First-principles data

Formula & Space group & Functional & ΔE$_{f}$ [eV atom⁻¹] \\
\hline
Lu$_{4}$Te$_{5}$S & Pm, #6 & r2SCAN & -1.7 \\